Computed values

1. TaMoN2(10-10) in P-3m1, 9.9 Å thick film: DFT-PBE density of states within about 0.2 eV of the Fermi level 0.403 states/eV per atom